DFT results

Task: estimate the r²SCAN result for an H atom (neighbours Ga at 1.54 Å (which has 3 O); nearest O at 2.50 and 2.73 Å) at interstitial H (charge -1; as H on metal; nearest metals Ga at 1.5 Å, Ga at 2.5 Å, Ga at 2.6 Å, Zn at 3.2 Å and Ga at 3.4 Å) in InGaZnO4 (amorphous, low density, 5.53 g/cm³) (remark: such values missed their lab check, which had only other elements; a learned potential made the glass; usually not the lowest form at this charge; includes a lasting rearrangement of the glass).
Answer: quadrupole coupling C_Q of ²H 0.086 MHz and field-gradient asymmetry η 0.08